Computed values

formula & system & functional & remark & defect level (+5/+4) above E$_V$ of a-InGaZnO$_4$ [eV] \\
\hline
O vacancy plus added SH near the interface between amorphous SiO$_2$ and the amorphous InGaZnO$_4$ beneath it & 1.3 Å into the amorphous InGaZnO4 from interface 1 & HISS & one site in one model; one charge is only metastable; the glass itself may hold the carrier; the passivant doesn't stay bonded at the defect; includes a wider rearrangement of the stack; an unsure charge correction; the same calculation in HSE06 missed its lab check & 3.56 \\